BF$_{3}$(ads) → BF$_{2}$(ads) + F(ads) on the Pt(111) surface; rev-vdW-DF2 (remark: this method missed its lab check); transition-state energy relative to the adsorbed reactant: 1.40 eV; transition-state level on the energy profile, with the gas-phase reactant as zero: 1.19 eV
AlH(CH$_{3}$)$_{2}$* → Al(CH$_{3}$)$_{2}$* + H* on the Al-terminated Ni$_{2}$Al$_{3}$(10-11) surface; rev-vdW-DF2 (remark: this method missed its lab check); transition-state energy relative to the adsorbed reactant: 0.56 eV; transition-state level on the energy profile, with the gas-phase reactant as zero: -1.26 eV